Computed values

| Crystal | Space group | Method | Incompressibility [GPa] |
|---|---|---|---|
| MoO₁₂Tl₆ | R3̄ | PET-OMAD-S (machine-learned potential) | 127 |
| Mg₄SSe₄Zn | R3m | MACE-MPA-0 (machine-learned potential) | 50 |
| Mg2Y | I4/mmm | DFT (PBEsol) | 41 |
| BaO₈PdV₂ | P3̄ | vdW-DF2 | 41 |